First-principles data

[binary-encounter-Bethe (BEB) theory on G0W0 levels//ωB97X-D3(BJ)] gaseous InMe2(CH2tBu), name: dimethyl(neopentyl)indium (remark: not checked against measurements): electron kinetic energy at the ionisation cross-section peak (E_peak) = 72 eV
[binary-encounter-Bethe (BEB) theory on G0W0 levels//ωB97X-D3(BJ)] gaseous Ga(CH2tBu)Cl2, name: dichloro(neopentyl)gallium (remark: not checked against measurements): electron kinetic energy at the ionisation cross-section peak (E_peak) = 72 eV